First-principles data

HfTiSi4 in Amm2, (010) surface, 3.6 Å film by GGA-PBEsol => E_vac − EF 4.46 eV
AlNbTe4 in P2/m, sheet, 1 layer by SCAN => E_vac − EF 4.99 eV
MoSeTe, neutral Mo-on-Se antisite in a sheet, 36-atom cell by GGA-PBEsol (remark: doubtful) => E_vac − EF 4.38 eV
AlP in R-3m, (0001) face, 19.7 Å thin film by revTPSS => E_vac − EF 4.69 eV
FeNiGeSi in P2_1, (1 0 0) face, 13.6 Å thin film by GGA-PBE (remark: doubtful) => E_vac − EF 4.47 eV
BaHg in Pm-3m, (1 1 0) face, 11.6 Å thin film by GGA-PBE => E_vac − EF 2.57 eV
W2Mo in Fmmm, (0 0 1) face, 6.7 Å thin film by GGA-PBE => E_vac − EF 4.88 eV
MnFe2Co2 in C2/m, (001) surface, 4.5 Å film by GGA-PBE => E_vac − EF 4.18 eV
RhCo, (100)-oriented slab, ~8 Å slab cut parallel to the {0001} planes of the hexagonal parent structure by AM05 => E_vac − EF 4.94 eV
Zr3TaSe8 in P2/m, 2D sheet, 2L by PBE+D3(BJ) => E_vac − EF 5.08 eV
TaWSi4, (010)-oriented slab, t_film ≈ 8 Å, surface ∥ parent {001}_tet, Al replacing the outermost Si by LDA => E_vac − EF 3.20 eV
TiMoSi4 in P2/c, (0 0 1) face, 11.8 Å thin film by GGA-PBE => E_vac − EF 4.75 eV
CoPt, (110)-oriented slab, thickness ~11 Å, Pd replacing the outermost Pt atoms by GGA-PBE => E_vac − EF 4.73 eV
1T-TiSe2 in P-3m1, 2D sheet, 1-layer-thick film by LDA => E_vac − EF 5.44 eV
CoTi in Pm-3m, (1 1 0) face, 8.3 Å thin film by RPBE (remark: doubtful) => E_vac − EF 3.57 eV
TiSi, (010)-oriented slab, ~7 Å thick by AM05 => E_vac − EF 3.69 eV
TaSi2, (0001)-oriented slab, thickness ~9 Å, Hf replacing the outermost Ta atoms by GGA-PBEsol => E_vac − EF 3.60 eV
3R-NbS2, 2D sheet, 5L by PBE+D3(BJ) => E_vac − EF 6.09 eV
Sb2Se2Te in R3m, sheet, 3 layers by PBEsol+D3(BJ) (remark: doubtful) => E_vac − EF 5.56 eV
HfNi2Si2 in I4/mmm, (1 0 0) face, 5.6 Å thin film by r²SCAN => E_vac − EF 4.69 eV
face-centered cubic Ni, (3 1 1) face, 8.3 Å thin film by LDA => E_vac − EF 5.14 eV [measured: Ni (Fm-3m): work function = 5.35 eV]
CaMoS2Cl in I-4m2, (100) surface, 3.8 Å film by GGA-PBE => E_vac − EF 4.54 eV
Pd, (111)-oriented slab, thickness ~9 Å, Co replacing the outermost Pd atoms by GGA-PBEsol => E_vac − EF 4.90 eV
PbBi, (010) film, about 13 Å thick (on the ordered crystal's own axes), with In for the outermost Pb by GGA-PBE => E_vac − EF 4.03 eV
Bi2S3, P_S (3-fold site) in a sheet, doped with 4.76% phosphorus by LDA (remark: doubtful) => E_vac − EF 6.46 eV
Li2AgAl in F-43m, (1 1 0) face, 8.8 Å thin film by PBE+D4 => E_vac − EF 3.90 eV
CrTiHfN3 in I4mm, (1 1 0) face, 4.3 Å thin film by GGA-PBEsol => E_vac − EF 2.75 eV
W2MoGeSi5 in Cm, (0 1 0) face, 9.1 Å thin film by GGA-PBE => E_vac − EF 4.48 eV
CoB in Pnma, (0 0 1) face, 3.9 Å thin film by GGA-PBEsol => E_vac − EF 5.35 eV
FeCoSi4 in R-3m, (11-20) face, 3.8 Å thin film by GGA-PBEsol (remark: doubtful) => E_vac − EF 4.84 eV
RuNiAl2 in P4/mmm, (1 1 0) face, 8.4 Å thin film by GGA-PBEsol => E_vac − EF 4.88 eV
PdTaNbSe6 in Cm, 2D sheet, 1-layer-thick film by LDA => E_vac − EF 5.51 eV